r²SCAN predicts that the (010) orthorhombic NbV$_{2}$C surface (#63) (8.8 Å film) has a computed band gap of 0.00 eV.
vdW-DF2 gives Sr$_\text{i}$[0] in monoclinic Sr$_{3}$PtPd$_{8}$ (#12) (36-atom cell, from the pure elements) (remark: doubtful: it includes the strain energy of another functional's geometry) a formation energy of 3.50 eV.
AM05 gives V$_\text{S}$[0] (next to 1 Cd, 2 Hg and 1 Zn) in monoclinic CdHgZn$_{2}$S$_{4}$ (#6) (32-atom cell, from the pure elements) (remark: doubtful: it includes the strain energy of another functional's geometry) a formation energy of 1.95 eV.
PBEsol gives P$_\text{S}$ (site 1 of 3) in monoclinic Pt$_{4}$S$_{4}$SeTe$_{3}$ (#8) (1 in 12) a computed gap between filled and empty levels of 0.000 eV.
HSE12s predicts that the (100) tetragonal ScZrTi$_{2}$P$_{2}$ surface (#107) (3.7 Å film) has a density of states within about 0.2 eV of the Fermi level of 1.206 states/eV per atom.
PBEsol gives a (10-11) surface slab of Pt$_{2}$PdIn$_{4}$ (about 7 Å thick (on the ordered crystal's own axes)) a lattice constant a of 4.192 Å, a lattice constant b of 19.25 Å, a mean distance to the nearest neighbour of 2.692 Å and a height between the outermost atoms of 5.481 Å.
OFR2 predicts that Sn$_\text{W}$ in cubic BaW$_{4}$O$_{12}$ (#229) (1 in 8) has a density of states within about 0.4 eV of the Fermi level of 0.090 states/eV per atom.
PBEsol predicts that the (10-11) rhombohedral GST124 surface (#166) (3.7 Å film) has a work function of 4.90 eV.
PBEsol+SOC predicts that PuOF (P4/nmm) has a net magnetic moment of 1.56 μB/atom.
PBEsol gives O$_\text{i}$[0] in trigonal TlMnAlF$_{6}$ (#149) (27-atom cell) a net spin moment of the cell of 13 μB and a largest spin moment on one atom of 4.303 μB.
HSE06 predicts that a (100) surface slab of Ag$_{8}$Ge (about 9 Å thick, with Li for the outermost Ag) has a computed band gap of 0.00 eV.
r²SCAN predicts that Mg2CdZnSe4 (P3m1) has a formation energy of -1.12 eV/atom.
PBEsol predicts that Ag2Ga (P-62m) has a volume of 16.3 Å³/atom.
PET-OMAD-S (machine-learned potential) gives hexagonal Zr$_{2}$V$_{3}$Ru (#194) a volume of 16.0 Å³/atom.
HISS predicts that the (100) surface of Ag2SnTe3 (Cmc21) (6.7 Å film) (remark: doubtful: it includes the strain energy of another functional's geometry) has a surface energy of 0.15 J/m2.
LDA predicts that a two-dimensional crystal of TaGeTe$_{4}$ has a density of states within about 0.4 eV of the Fermi level of 0.388 states/eV per atom.
r²SCAN predicts that Zr$_\text{Hf}$ in rhombohedral Hf$_{2}$Nb$_{2}$Ti$_{3}$C$_{7}$ (#166) (25% Zr) has a lattice constant a of 3.166 Å, a lattice constant c of 54.09 Å, a mean distance from the doped site to its 6 nearest neighbours of 2.303 Å and a change in volume per atom of 0.341 %.
PBEsol gives Ta$_\text{Zr}$ (next to 2 Ni and 10 Si) in orthorhombic Zr$_{2}$NiSi$_{3}$ (#69) (1 in 8) a density of states within about 0.4 eV of the Fermi level of 0.294 states/eV per atom.
PBEsol predicts that the (101) tetragonal MgZr$_{2}$As$_{2}$ surface (#127) (12.8 Å film) has a computed band gap of 0.00 eV.
HSE06 gives the (100) surface of CaZn2AlSi (I-4m2) (10.0 Å film) (remark: doubtful: it includes the strain energy of another functional's geometry) a surface energy of 0.89 J/m2.
PBEsol predicts that Cl$_\text{B}$ in tetragonal Sc$_{2}$Rh$_{4}$Pt$_{2}$B (#139) (1 in 4) has a substitution energy of 4.51 eV.
HSE06 gives Ta$_\text{Zr}$ (7-fold site) in monoclinic Zr$_{3}$CoSi$_{3}$ (#12) (1 in 18) a substitution energy of 1.10 eV.
PBEsol gives a neutral Se-on-Sn antisite in a sheet of Hf2SnSe6 (36-atom cell, from the pure elements) a formation energy of 1.26 eV.
LDA gives a two-dimensional crystal of monoclinic SnHfSe$_{3}$ (#11) (1 layer) (remark: doubtful: it includes the strain energy of another functional's geometry) a formation energy of -0.85 eV/atom.
SevenNet-l3i5 (machine-learned potential) gives tetragonal Ti$_{4}$VN$_{4}$ (#87) a formation energy of -1.58 eV/atom.
PBEsol gives tetragonal Zr$_{2}$PdAl$_{2}$ (#127) a density of states within about 0.2 eV of the Fermi level of 0.461 states/eV per atom.
HSE12 gives orthorhombic TiTaNi$_{2}$Si$_{4}$ (#25) a computed band gap of 0.00 eV.
PBEsol predicts that V$_\text{Ge}$[0] (next to 2 Co and 4 Fe) in monoclinic Fe$_{5}$CoGe$_{6}$ (#10) (24-atom cell) has a density of states within about 0.4 eV of the Fermi level of 0.807 states/eV per atom, a spin polarisation near the Fermi level of -51.13 %, a net spin moment of the cell of 14.59 μB and a largest spin moment on one atom of 1.618 μB.
PBEsol predicts that monoclinic BeZn$_{2}$TeSe$_{2}$ (#8) has a static dielectric constant of 10.0.
MVS gives Ag$_\text{Pd}$ (site 4 of 4) in monoclinic Y$_{3}$Pd$_{8}$Au (#8) (1 in 24) (remark: doubtful: the cells may differ in a second way, such as a distortion that only some of them made, so their differences needn't come from the stated change) a density of states within about 0.4 eV of the Fermi level of 0.416 states/eV per atom.
HSE06 gives Ge$_\text{As}$ in hexagonal SrAuAs (#194) (1 in 8) (remark: doubtful: it includes the strain energy of another functional's geometry) a substitution energy of 0.76 eV.
r2SCAN+D3(BJ)-ATM+SOC gives cubic CaYIr (#216) (remark: doubtful: the gap is so narrow that the bands may be crossed or inverted) a computed band gap of 0.12 eV.